Formula, Symmetry, Case, Method, Remark, Result
Ba4HgSi, "P21/m, no. 11", -, PBEsol with the coupling to phonons, -, γ 24.96 mJ/(mol K²)
La2MgO4, "Cmce, no. 64", -, r²SCAN, without LO-TO splitting, highest phonon wavenumber at q = 0 (without LO–TO splitting) 674 cm^-1
CsSc2SbO6, "R-3, no. 148", temperature: 300, "Boltzmann equation in PET-MAD, on a structure that the potential relaxed and DFT didn't", -, "fractional contribution of the wave-like channel to κph at T = 300 K from the BTE using a machine-learning potential (MLP) 4.00 %; relative weight of the four-phonon channel in the scattering of phonons that carry heat, from MLIP-based Boltzmann transport at 300 K 8.0 %; phonon MFP at 50% of cumulative κL at 300 K from the Boltzmann transport equation with an MLIP 19.4 nm; lattice thermal conductivity κa at 300 K (Boltzmann transport, ML potential) 6.73 W/mK; lattice contribution to the thermal conductivity along b at 300 K (Boltzmann transport, ML interatomic potential) 6.73 W/mK; κL along c at 300 K (MLIP-BTE) 0.82 W/mK"
In3GaO6, R3, -, HSE, -, magnetization M 0.0 μB per atom